Task: estimate the ωB97M-V/SMD//B3LYP-D4 result for hydrolysis of the Ge–Si bond in the SiGe cluster model Ge(SiH<sub>3</sub>)(OH)F-SiH<sub>3</sub> by H2O in aqueous solution (3 further explicit waters, in pure water, an alternative to the lowest path found, direct path with no adduct) (remark: this method missed its lab check; ωB97M-V's barriers for Ge and SiGe are far above those from measured etch rates).
Answer: Δ‡G at 25 °C (greatest increase from the reactants or any preceding local minimum) 160.3 kJ mol⁻¹

Task: estimate the LAK ΔSCF on r2SCAN geometries result for an In atom (neighbours O at 2.02, 2.05, 2.07 and 2.16 Å; nearest metal Zn at 2.84 Å; 2.59 Å from the defect) at an O vacancy (charge +2; the missing O was bonded to 3 In and 1 Zn; nearest metals In at 2.5 Å, In at 2.6 Å, Zn at 2.7 Å, In at 2.9 Å and In at 3.4 Å) in a-InGaZnO (In:Ga:Zn = 3:1:1) (remark: not checked against measurements; a learned potential made the glass; without the cell's charged background, about 0.2 eV higher per unit of positive charge).
Answer: core-electron binding energy shift ΔCEBE of In 3d from the In mean in the defect-free film 0.50 eV

Task: estimate the HISS result for an O vacancy decorated with 2 F atoms in the interfacial region of orthorhombic HfO<sub>2</sub>(100) on amorphous SiO<sub>2</sub> (0.3 Å into the orthorhombic HfO2 from interface 1) (remark: one site in one model; includes a wider rearrangement of the stack; not checked against measurements).
Answer: E<sub>bind</sub>(2 F) referenced to free atoms, positive for binding, q = +1 for both initial and final states 8.89 eV

Task: estimate the rev-vdW-DF2 result for the reaction Ru(chd)(CO)3* + O* → Ru(cyclo[CH2CHCHCHCHCH])(CO)3* + OH* on Ru(10-11) (chd: 1,3-cyclohexadiene) (remark: this method puts whole depositions too far uphill; an adsorbate's ring lies on the surface, and has nearly left its metal).
Answer: ΔE<sub>rxn</sub> (species adsorbed separately) -0.24 eV

Task: estimate the r2SCAN on r2SCAN+rVV10 geometries result for an F atom (bonded to C; one of 2 alike) of intact adsorbed CF2 on TiN(111) with a complete O monolayer at the would-be N positions and 1/3 ML of H bound to O (coverage 1.08 per nm²) (remark: an idealized termination; at best metastable, as a reacted form is lower).
Answer: ground-state partial charge on F from Bader analysis -0.68 e, q<sub>Bader</sub>(F) with the core hole (hole charge included) 0.03 e and adsorbate's uptake of Bader electrons in response to core ionisation (overstates the charge transfer) 0.47

Q: What does rev-vdW-DF2 give for a van der Waals stack of 3 H-phase MoTe<sub>2</sub> sheets in the order AbA, CaC, AbA (sites lettered from the bottom, anions in capitals) (remark: not checked against measurements; sensitive to the choice of valence shells)?
A: The binding energy per interface between layers is 22.70 meV Å⁻².

Q: What does HSE06 on r2SCAN geometries give for an In atom (with a share of the trapped electrons; neighbours O at 2.18, 2.22, 2.37, 2.38 and 2.52 Å; nearest metal Ga at 2.72 Å; 3.42 Å from the defect) at an O vacancy holding one H (charge -1; as H on metal; the missing O was bonded to 2 In and 1 Ga; nearest metals Ga at 1.9 Å, In at 2.1 Å, In at 2.3 Å, In at 3.2 Å and Ga at 3.3 Å) in amorphous indium gallium oxide with an atomic In:Ga ratio of 2:1 (remark: such values missed their lab check, which had only other elements; a learned potential made the glass; metals trap two of the electrons, and in HSE06 such forms are almost never as stable as charge +1)?
A: The C_Q (e²qQ/h) of ¹¹⁵In is -304 MHz and the quadrupolar asymmetry parameter η<sub>Q</sub> is 0.61.

Q: What does r2SCAN + one-dimensional multiphonon theory with HSE06 coupling give for a rhenium dopant on a titanium site in rutile TiO<sub>2</sub> (net spin 1 μB at charge +2 and 2 μB at charge +1, in a metastable form at charge +1) (remark: depends on the cell's size; from an extrapolated curve; other routes probably dominate; depends on where the coupling is taken; such values missed their lab check badly, and real capture can be far faster)?
A: The σ<sub>n</sub> (direct multiphonon, 300 K, q = +2) is 2e-18 cm².

Q: What does binary-encounter-Bethe (BEB) theory on G0W0 levels//ωB97X-D3(BJ) give for gaseous Hf(OMe)3(OSiMe3) (name: trimethoxo(trimethylsiloxo)hafnium) (remark: not checked against measurements)?
A: The maximum of the total ionization cross section σ<sub>ion</sub>(E) for electron collisions is 33.9 Å² and the electron energy at which the ionization cross section peaks is 77 eV.

Q: What does detailed balance with unit sticking on optB88-vdW//rev-vdW-DF2 give for SiCl<sub>2</sub>F<sub>2</sub> adsorbed on the Si-terminated HfSi(210) surface (b < c < a) (remark: the same calculation in rev-vdW-DF2 missed its lab check on binding energies)?
A: The log10(k<sub>d</sub>/s⁻¹) for desorption at 200 °C is 10.2, the log10(k<sub>d</sub>/s⁻¹) for desorption at 300 °C is 11.2 and the log10(k<sub>d</sub>/s⁻¹) for desorption at 400 °C is 11.8.

Q: What does DD-PBE0 on HSE06 geometries give for a defect pair of an aluminum dopant on a hafnium site and a tantalum dopant on a hafnium site in monoclinic HfO<sub>2</sub> (charge +1, spin 1/2, about C1 symmetry, nucleus: Al with 6 O at 1.84 to 2.10 Å, part of the defect, 2.08 Å from the atom with the most spin) (remark: a lower, rearranged state exists; the isotropic part lacks core polarization)?
A: The ²⁷Al isotropic hyperfine coupling constant is -16.3 MHz and the ²⁷Al anisotropic hyperfine constant b (A∥ = a + 2b) is 0.85 MHz.

Q: What does rev-vdW-DF2 give for the band of the scissor of CH2 bonded to two C (2 modes per cell) at the reacting site after the step Ru(chd)(CO)3 → Ru(chd)(CO)2* + CO (chd = 1,3-cyclohexadiene) on (0001)-oriented β-Si<sub>3</sub>N<sub>4</sub> with 6.0 NH<sub>2</sub> and 6.0 NH surface species per nm² (1.5 nm² cell) (remark: such values missed their lab check in r2SCAN+rVV10; the product may have lower forms)?
A: The intensity-weighted average harmonic wavenumber is 1458 cm-1.